Computed values

PBEsol+DMFT run on Ba1 Ga1 Ir1 Ni1 (No. 160) finished: largest lasting moment of a d shell in the paramagnet = 0.118 μB, largest instantaneous moment of a d shell = 0.999 μB, mass enhancement of the quasiparticles = 1.246
PBEsol run on Pb4 S1 Se2 Te1 (No. 65) finished: lowest optical phonon at the zone centre (negative if imaginary) = 31.20 cm⁻¹